DFT results

We ran r2SCAN + SOC on MnCoPdGa (space group F-43m) and found that its spin magnetisation is 1.13 T.
We ran r2SCAN + SOC on Fe₅Rh (space group P4/mmm, tetragonal) and found that its spin magnetisation is 2.35 T.
We ran r2SCAN + SOC on Co₅Ga₇Y (space group Imm2, orthorhombic) and found that its spin magnetisation is 0.42 T.
When Fe₄MnSi₂V (space group R3̄m, rhombohedral) is calculated with r2SCAN + SOC, the spin magnetisation is 0.54 T.
We ran r2SCAN + SOC on cubic cobalt diselenide and found that its spin magnetisation is 0.23 T.
We ran r2SCAN + SOC on Fe₄MoNb (space group F4̄3m, cubic) and found that its spin magnetisation is 1.43 T.
We ran r2SCAN + SOC on FeRhTi₂ (space group Fm3̄m, cubic) and found that its spin magnetisation is 0.18 T.
We ran r2SCAN + SOC on Lu4Os7Ge6 (space group Im-3m) and found that its spin magnetisation is 0.07 T.
When CrGeMn₂ (space group F4̄3m, cubic) is calculated with r2SCAN + SOC, the spin magnetisation is 0.75 T.
We ran r2SCAN + SOC on K2Cu(CO3)2 (space group Fdd2) and found that its spin magnetisation is 0.08 T.
We ran r2SCAN + SOC on Mn₄Ni₁₅V (space group P4/mmm, tetragonal) and found that its spin magnetisation is 1.15 T.
We ran r2SCAN + SOC on TiCoNiIn (space group F-43m) and found that its spin magnetisation is 0.41 T.
When Al₈Fe₄Mg (space group I4/mmm, tetragonal) is calculated with r2SCAN + SOC, the spin magnetisation is 0.47 T.
When Co₂NbSn (space group Fm3̄m, cubic) is calculated with r2SCAN + SOC, the spin magnetisation is 0.60 T. As measured, Co2NbSn (Fm-3m) has a saturation moment per atom of 0.13 μB (L2_1).
We ran r2SCAN + SOC on Co₄HfRh (space group F4̄3m, cubic) and found that its spin magnetisation is 1.09 T.
When Ti3Mn5B2 (space group P4/mbm) is calculated with r2SCAN + SOC, the spin magnetisation is 0.81 T.